Computed values

crystal & symmetry & case & theory & result \\
\hline
intermetallic Mg4La2AuAg & Amm2 & - & r²SCAN & lattice parameter a 8.182 angstrom; cell length b 4.630 angstrom; cell parameter along the c axis 10.55 angstrom \\
Bi3Sb3Se2Te7 & Cm & substitutional P impurity at the Se site (next to 1 Bi and 2 Sb), 1 out of 6 & r2SCAN+D3(BJ) & lattice parameter a 22.14 angstrom; cell length b 4.256 angstrom; cell parameter along the c axis 10.63 angstrom; mean dopant–neighbour distance over the 3 closest atoms 2.665 angstrom; per-atom volume change ΔV/V0 -1.291 % \\
CsMg2Cd2As3 & Pmmm & - & r²SCAN & lattice parameter a 4.473 angstrom; cell length b 4.509 angstrom; cell parameter along the c axis 10.91 angstrom \\
Nb3Pd & Cmmm & - & r²SCAN & lattice parameter a 3.420 angstrom; cell length b 4.406 angstrom; cell parameter along the c axis 9.077 angstrom; ρ_calc 9.353 g/cm3; nearest-neighbor distance averaged over all atoms 2.773 angstrom; shortest interatomic contact 2.767 angstrom \\
KTaN2 & I-42d & O substituting for N, 1 in 16 & r²SCAN & lattice parameter a 5.847 angstrom; cell parameter along the c axis 8.616 angstrom; mean dopant–neighbour distance over the 2 closest atoms 1.964 angstrom; per-atom volume change ΔV/V0 0.327 % \\
Y2ScN3 & Cmc21 & - & r²SCAN & lattice parameter a 11.75 angstrom; cell length b 6.734 angstrom; cell parameter along the c axis 4.828 angstrom \\
TaIr3 & R-3m & Zr substituting for Ta (site 1 of 2), 1 in 12 & r²SCAN & lattice parameter a 5.539 angstrom; cell parameter along the c axis 20.15 angstrom; mean dopant–neighbour distance over the 12 closest atoms 2.795 angstrom; per-atom volume change ΔV/V0 0.388 % \\
intermetallic Mg2InBi & P4/mmm & - & r²SCAN & lattice parameter a 4.864 angstrom; cell parameter along the c axis 4.212 angstrom \\
TaRu3Si2 (tantalum ruthenium silicide) & P4/mmm & - & r²SCAN & lattice parameter a 2.918 angstrom; cell parameter along the c axis 9.460 angstrom \\
Zr2Ta2AlC3 (zirconium tantalum aluminum carbide) & P3m1 & - & r²SCAN & lattice parameter a 3.219 angstrom; cell parameter along the c axis 24.78 angstrom \\
SrCaHgAs2 & Cmc21 & - & HSE06 & lattice parameter a 4.385 angstrom; cell length b 17.25 angstrom; cell parameter along the c axis 7.069 angstrom; ρ_calc 5.941 g/cm3; nearest-neighbor distance averaged over all atoms 2.839 angstrom; shortest interatomic contact 2.681 angstrom \\
tritin tetraoxide (Sn3O4) & P2_1/c & - & r2SCAN+rVV10 & lattice parameter a 8.126 angstrom; cell length b 4.846 angstrom; cell parameter along the c axis 5.762 angstrom; ρ_calc 6.171 g/cm3; nearest-neighbor distance averaged over all atoms 2.070 angstrom; β angle of the conventional unit cell 94.82 deg \\
intermetallic BaCoGa6 & P4/mmm & substitutional Ni impurity at the Co site, 1 out of 4 & r²SCAN & lattice parameter a 4.311 angstrom; cell parameter along the c axis 8.215 angstrom; mean dopant–neighbour distance over the 8 closest atoms 2.540 angstrom; per-atom volume change ΔV/V0 0.072 % \\
Hf7TiC8 (hafnium titanium carbide) & C2/m & substitutional Zr impurity at the Hf site (site 4 of 4), 1 out of 14 & r²SCAN & lattice parameter a 11.30 angstrom; cell length b 6.524 angstrom; cell parameter along the c axis 5.647 angstrom; mean dopant–neighbour distance over the 6 closest atoms 2.319 angstrom; per-atom volume change ΔV/V0 0.303 % \\
La4Ti3O12 (lanthanum titanium oxide) & R-3 & substitutional Sn impurity at the La site (6-fold site), 1 out of 8 & r²SCAN & lattice parameter a 5.538 angstrom; cell parameter along the c axis 26.22 angstrom; mean dopant–neighbour distance over the 6 closest atoms 2.273 angstrom; per-atom volume change ΔV/V0 -0.851 % \\
LaCu2Zn2 & I4/mmm & Pt substituting for Cu, 1 in 10 & r²SCAN & lattice parameter a 4.102 angstrom; cell parameter along the c axis 10.83 angstrom; mean dopant–neighbour distance over the 5 closest atoms 2.604 angstrom; per-atom volume change ΔV/V0 0.703 % \\
CdZn7O8 (cadmium zinc oxide) & P3m1 & - & r²SCAN & lattice parameter a 3.265 angstrom; cell parameter along the c axis 21.32 angstrom \\
intermetallic Ti3MoAl2 & Cmmm & - & r²SCAN & lattice parameter a 4.528 angstrom; cell length b 13.58 angstrom; cell parameter along the c axis 6.239 angstrom; ρ_calc 5.082 g/cm3; nearest-neighbor distance averaged over all atoms 2.711 angstrom; average distance from Al to its 8 nearest neighbors 2.773 angstrom \\
CaBi2SnO6 (calcium bismuth tin oxide) & R3 & - & HSE06 & lattice parameter a 5.896 angstrom; cell parameter along the c axis 15.00 angstrom \\
intermetallic Mg5RhCu4 & P4/mmm & substitutional Ag impurity at the Mg site (site 2 of 3), 1 out of 20 & r²SCAN & lattice parameter a 3.133 angstrom; cell parameter along the c axis 15.31 angstrom; mean dopant–neighbour distance over the 8 closest atoms 2.681 angstrom; per-atom volume change ΔV/V0 -0.459 % \\
Ca2NiTe4O10Cl2 & P-1 & Bi substituting for Te (4-fold site), 1 in 8 & HSE06 & lattice parameter a 5.437 angstrom; cell length b 7.303 angstrom; cell parameter along the c axis 8.825 angstrom; mean dopant–neighbour distance over the 4 closest atoms 2.227 angstrom; per-atom volume change ΔV/V0 0.380 % \\
Sc3AgAl3Ge2 (scandium silver aluminum germanide) & P-62m & - & r²SCAN & lattice parameter a 6.757 angstrom; cell parameter along the c axis 4.086 angstrom; ρ_calc 4.820 g/cm3; nearest-neighbor distance averaged over all atoms 2.679 angstrom; shortest interatomic contact 2.604 angstrom \\
intermetallic TiCo2Al2 & I4/mmm & substitutional Hf impurity at the Ti site, 1 out of 5 & PBEsol & lattice parameter a 2.781 angstrom; cell parameter along the c axis 17.05 angstrom; mean dopant–neighbour distance over the 12 closest atoms 2.853 angstrom; per-atom volume change ΔV/V0 1.493 % \\
LaIrGe (lanthanum iridium germanide) & P6_3/mmc & - & r²SCAN & lattice parameter a 4.256 angstrom; cell parameter along the c axis 8.613 angstrom \\
InTe & Fm-3m & Se substituting for Te, 1 in 16 & r²SCAN & lattice parameter a 6.210 angstrom; mean dopant–neighbour distance over the 6 closest atoms 3.014 angstrom; per-atom volume change ΔV/V0 -0.990 % \\
PdAgF4 (palladium silver fluoride) & P2_1/c & - & r²SCAN & lattice parameter a 5.858 angstrom; cell length b 5.219 angstrom; cell parameter along the c axis 5.844 angstrom; ρ_calc 5.598 g/cm3; nearest-neighbor distance averaged over all atoms 2.042 angstrom; β angle of the conventional unit cell 105.4 deg \\
PtAgBi2 & P-3m1 & Sb substituting for Bi, 1 in 18 & r²SCAN & lattice parameter a 4.441 angstrom; cell parameter along the c axis 5.726 angstrom; mean dopant–neighbour distance over the 6 closest atoms 2.851 angstrom; per-atom volume change ΔV/V0 -0.463 % \\
intermetallic MgZrAg & - & film with its surfaces parallel to the (110) planes, thickness ≈ 12 Å, indices referred to the ordered cell & PBEsol & lattice parameter a 4.660 angstrom; cell length b 11.02 angstrom; nearest-neighbor distance averaged over all atoms 2.830 angstrom; thickness between the outermost atoms 9.715 angstrom \\
TiAl2Cl8 & C2/c & - & r2SCAN+D3(BJ) & lattice parameter a 17.04 angstrom; cell length b 7.502 angstrom; cell parameter along the c axis 11.76 angstrom \\
SrPd4Ag & F-43m & Ba substituting for Sr, 1 in 4 & r²SCAN & lattice parameter a 7.652 angstrom; mean dopant–neighbour distance over the 16 closest atoms 3.248 angstrom; per-atom volume change ΔV/V0 1.317 % \\
1T-platinum(IV) sulfide & - & substitutional Pd impurity at the Pt site, x_Pd = 5.56% & r2SCAN+D3(BJ) & lattice parameter a 3.551 angstrom; cell parameter along the c axis 5.083 angstrom; mean dopant–neighbour distance over the 6 closest atoms 2.393 angstrom; per-atom volume change ΔV/V0 -0.174 % \\
scheelite-type lutetium vanadate & I4_1/a & substitutional Dy impurity at the Lu site, 1 out of 4 & PBEsol & lattice parameter a 4.968 angstrom; cell parameter along the c axis 10.99 angstrom; mean dopant–neighbour distance over the 8 closest atoms 2.341 angstrom; per-atom volume change ΔV/V0 1.033 % \\